DFT results

When the point defect Cu(i) in Ca4CN4 (space group No. 62) is calculated with r2SCAN with HSE06 band edges (remark: further charges may be stable), the charge-state transition level (3-/1-) referenced to the VBM is 2.55 eV and the charge-state transition level (3-/1-) under the CBM is 0.24 eV.
When the point defect Cl(O) in InBi3O6 (space group No. 148) (site 18f at 0.06 0.2 0.39) is calculated with r2SCAN with HSE06 band edges (remark: further charges may be stable), the charge-state transition level (1-/1+) referenced to the VBM is 2.54 eV and the charge-state transition level (1-/1+) under the CBM is 0.84 eV.
When the point defect Al(i) in monoclinic HfO2 is calculated with HSE06 hybrid DFT, the charge-state transition level (1+/3+) referenced to the VBM is 4.38 eV and the charge-state transition level (1+/3+) under the CBM is 1.34 eV.
When F on O's site in Bi2Ge3O9 (space group P63/m) (site 12i at 0.08 0.65 0.6) is calculated with r2SCAN with HSE06 band edges, the charge-state transition level (1-/1+) referenced to the VBM is 2.94 eV and the charge-state transition level (1-/1+) under the CBM is 1.59 eV.
We ran HSE06 hybrid DFT on the point defect Te(Sb) in ScCuSb2S5 (space group No. 36) (site 4a at 0 0.41 0.19) and found that its charge-state transition level (0/1+) referenced to the VBM is 0.87 eV, its charge-state transition level (0/1+) under the CBM is 0.71 eV, its charge-state transition level (1-/0) referenced to the VBM is 0.89 eV and its charge-state transition level (1-/0) under the CBM is 0.69 eV.
When Al on Si's site next to Al on Si's site in HfSiO4 (space group I41/amd) is calculated with HSE06 hybrid DFT (remark: the host may rearrange around Al_Si–Al_Si(+2); the host may rearrange around Al_Si–Al_Si(+1)), the charge-state transition level (1+/2+) referenced to the VBM is 0.01 eV and the charge-state transition level (1+/2+) under the CBM is 7.23 eV.
When the point defect Va(Ge) in Ga2MgGeN4 (space group No. 121) is calculated with r2SCAN with HSE06 band edges (remark: further charges may be stable), the charge-state transition level (0/1+) referenced to the VBM is 2.00 eV, the charge-state transition level (0/1+) under the CBM is 1.43 eV, the charge-state transition level (1-/0) referenced to the VBM is 2.08 eV, the charge-state transition level (1-/0) under the CBM is 1.35 eV, the charge-state transition level (2-/1-) referenced to the VBM is 2.82 eV and the charge-state transition level (2-/1-) under the CBM is 0.61 eV.
When the point defect Sb(Te) in Te (space group No. 148) is calculated with HSE06 hybrid DFT, the charge-state transition level (1-/0) referenced to the VBM is 0.00 eV and the charge-state transition level (1-/0) under the CBM is 0.89 eV.
We ran DD-RSH-CAM on the point defect Ge(P) in BaP10 (space group No. 36) (site 4a at 0 0.41 0.22) and found that its charge-state transition level (0/1+) referenced to the VBM is 0.67 eV, its charge-state transition level (0/1+) under the CBM is 1.36 eV, its charge-state transition level (1-/0) referenced to the VBM is 0.85 eV and its charge-state transition level (1-/0) under the CBM is 1.19 eV.
We ran HSE06 hybrid DFT on the point defect H(i) in Sr3B2S6 (space group No. 15) and found that its charge-state transition level (1-/1+) referenced to the VBM is 1.45 eV and its charge-state transition level (1-/1+) under the CBM is 1.85 eV.
When the point defect Zn(i) in h-BN (space group No. 194) is calculated with DD-RSH-CAM, the charge-state transition level (1+/2+) referenced to the VBM is 3.14 eV, the charge-state transition level (1+/2+) under the CBM is 3.60 eV, the charge-state transition level (0/1+) referenced to the VBM is 3.78 eV, the charge-state transition level (0/1+) under the CBM is 2.96 eV, the charge-state transition level (1-/0) referenced to the VBM is 6.20 eV and the charge-state transition level (1-/0) under the CBM is 0.54 eV.
When Sb on Ge's site in Be2Ge2As3P (space group C2) is calculated with r2SCAN with HSE06 band edges, the charge-state transition level (0/1+) referenced to the VBM is 1.14 eV and the charge-state transition level (0/1+) under the CBM is 0.19 eV.
We ran r2SCAN with HSE06 band edges on O on F's site in BaCuSF (space group P4/nmm) and found that its charge-state transition level (1-/0) referenced to the VBM is 0.12 eV and its charge-state transition level (1-/0) under the CBM is 2.64 eV.
We ran r2SCAN+rVV10 with HSE06 band edges on the point defect Li(Cd) in Cd3HgTe4 (space group No. 115) (site 1d at 0 0 0.5) and found that its charge-state transition level (1-/0) referenced to the VBM is 0.03 eV and its charge-state transition level (1-/0) under the CBM is 1.08 eV.
We ran r2SCAN+rVV10 with HSE06 band edges on the point defect Va(Sb) in Mg2SrSb2 (space group No. 164) (remark: further charges may be stable) and found that its charge-state transition level (1+/2+) referenced to the VBM is 0.07 eV, its charge-state transition level (1+/2+) under the CBM is 1.43 eV, its charge-state transition level (0/1+) referenced to the VBM is 1.48 eV and its charge-state transition level (0/1+) under the CBM is 0.02 eV.
We ran r2SCAN with HSE06 band edges on the point defect O(As) in Ga4CdAs4S (space group No. 160) (site 3a at 0 0 0.05) (remark: further charges may be stable) and found that its charge-state transition level (1-/1+) referenced to the VBM is 0.79 eV and its charge-state transition level (1-/1+) under the CBM is 0.45 eV.